DFT results

1. KLuTe$_2$ (space group P6$_3$/mmc, hexagonal): r²SCAN+rVV10 magnetic moment 0.0 μB per atom
2. BiCuPd$_2$O$_6$ (space group Cmmm, orthorhombic): r²SCAN+rVV10 magnetic moment 0.1 μB per atom
3. LGSe (LiGaSe$_2$) (space group I$\bar{4}$2d, tetragonal): r²SCAN+rVV10 magnetic moment 0.0 μB per atom
4. LuTeF$_7$ (space group P42$_1$2, tetragonal): r²SCAN+D4 magnetic moment 0.0 μB per atom
5. MgPdPtCu (space group F$\bar{4}$3m, cubic): r2SCAN magnetic moment 0.0 μB per atom
6. DyMoB$_4$ (space group Pbam, orthorhombic): r2SCAN (remark: 4f moments left out) magnetic moment 0.0 μB per atom
7. Mg$_4$SiP$_4$ (space group P$\bar{4}$3m, cubic): r2SCAN magnetic moment 0.0 μB per atom
8. Eu$_2$YBe$_2$Si$_4$ (space group Cmmm, orthorhombic): r2SCAN magnetic moment 1.6 μB per atom
9. Ag$_2$F$_5$ (space group C2/m, monoclinic): r²SCANh magnetic moment 0.0 μB per atom
10. MnIn$_2$GaO$_6$ (space group P$\bar{6}$m2, hexagonal): r2SCAN magnetic moment 0.0 μB per atom
11. Cd(OH)$_2$·4H$_2$O (space group P1, triclinic): r²SCAN+rVV10 magnetic moment 0.0 μB per atom
12. TiAl2 (space group Cmmm): PBE magnetic moment 0.0 μB per atom
13. KB5O6(OH)4 (space group Aea2): r²SCAN+rVV10 magnetic moment 0.0 μB per atom
14. Ti$_2$Hg$_2$C (space group P6$_3$/mmc, hexagonal): r2SCAN magnetic moment 0.0 μB per atom
15. LiYTe$_2$ (space group C2/m, monoclinic): HSE06 magnetic moment 0.0 μB per atom
16. demicheleite-(I) (bismuth sulfoiodide): r²SCAN+rVV10 magnetic moment 0.0 μB per atom
17. ZnBeTe$_2$ (space group I$\bar{4}$2d, tetragonal): HSEsol magnetic moment 0.0 μB per atom
18. Nb$_4$CP$_3$ (space group P6$_3$/mmc, hexagonal): r2SCAN magnetic moment 0.0 μB per atom
19. Ti2N2IBr (space group Pmmn): r2SCAN magnetic moment 0.0 μB per atom
20. Zr$_2$CuP (space group P2$_1$/m, monoclinic): PBEsol magnetic moment 0.0 μB per atom
21. ordered Cs$_{0.5}$K$_{0.5}$Bi$_2$ (space group P$\bar{6}$m2, hexagonal): r2SCAN magnetic moment 0.0 μB per atom
22. Cs$_3$PbF$_5$ (space group P6$_3$mc, hexagonal): r2SCAN magnetic moment 0.0 μB per atom
23. RuAsP (space group Pmn2$_1$, orthorhombic): r2SCAN magnetic moment 0.0 μB per atom
24. LaMo$_2$Re$_2$Si$_2$ (space group Cmmm, orthorhombic): r2SCAN magnetic moment 0.0 μB per atom